Computed values

r2SCANh gives the magnesium zirconium tin oxide Mg16ZrSn15O48 [R3] a bandgap calculated with spin–orbit coupling (SOC) of 4.57 eV, a crystal density of 5.61 g/cm3 and an energy above the convex hull of competing phases of 18 meV per atom.